Computed values

rhombohedral ordered Ga$_{0.5}$Al$_{0.5}$Sb [#160] by PBE+D3(BJ) → calculated energy band gap 0.4 eV
trigonal Hf1 S1 Te1 [#156], two-dimensional crystal, 1 layer by LDA+SOC → work function Φ 5.0 eV